First-principles data

Calculations on neutral N in an interstitial position (Nᵢ) in monoclinic In₈Mg₄Ba (C2/m, monoclinic) (26-atom simulation cell) with r2SCAN yield a mean density of states in a window of roughly ±0.4 eV centred on E_F of 0.358 states/eV per atom.

With r2SCAN, we obtain for tetragonal Au₈Co(100) (I4/mmm, tetragonal) (8.7 Å slab) (remark: not the ground state) an average distance from each atom to its closest neighbor of 2.776 angstrom, a film thickness t from the outermost nuclear positions of 7.190 angstrom and a separation of the closest pair of atoms of 2.714 angstrom.

With HSE06, we obtain for rhombohedral LuNaSe₂(112̄0) (R3̄m, rhombohedral) (10.0 Å slab) a calculated energy gap of 2.61 eV.

Calculations on La incorporated on the Ta sublattice (LaTa) (site 1 of 2) in 1T'-tantalum ditelluride (C2/m, monoclinic) (1-in-9 replacement) with HSE06+D3(BJ) yield a mean density of states in a window of roughly ±0.4 eV centred on E_F of 0.384 states/eV per atom.

Calculations on a neutral Pd monovacancy (VPd) (next to 8 Pd and 4 Ti) in triclinic Pd₅Ti₂ (P1̄, triclinic) (28-atom simulation cell) with r2SCAN yield an average nearest-neighbor outward relaxation at the defect site of -0.041 angstrom and a maximum atomic displacement in the host lattice of 0.151 angstrom.

With PBEsol+DMFT, we obtain for Na incorporated on the Ti sublattice (NaTi) in hexagonal AlTi₂N (P6₃/mmc, hexagonal) (1-in-16 replacement) a long-time d-shell moment in the paramagnet (maximum over sites) of 0.116 μB and a largest instantaneous d-shell moment m_inst of 1.557 μB.

Calculations on a neutral Rh-on-In antisite in RhPd2In4 (I4/mmm) (28-atom cell, from the pure elements) with PBEsol yield a formation energy E_f of 0.73 eV.

With PBEsol+DMFT, we obtain for cubic Cu₃MgO₄ (Pm3̄m, cubic) a long-time d-shell moment in the paramagnet (maximum over sites) of 0.920 μB and a largest instantaneous d-shell moment m_inst of 0.961 μB.